Simulation summary

| Formula | Symmetry | Theory | Result |
|---|---|---|---|
| La2Ag5Al5 | Pmmm | r2SCAN | unscreened Drude ħω_p 4.49 eV; smallest principal value of unscreened ħω_p 4.07 eV; lowest volume plasmon energy E_p 11.92 eV; LSPR quality factor −ε′/ε″ (λ = 633 nm) 0.07; solar absorptance α_s (opaque) 42 %; T_vis of a 10 nm film 21 % |
| Pt4Mg9Sc11 | Cmmm | r2SCAN | nearest-neighbour Sc–Pt distance 2.68 Å; nearest-neighbour Mg–Pt distance 2.95 Å; minimum Mg–Mg interatomic distance 3.03 Å; nearest-neighbour Sc–Mg distance 3.04 Å |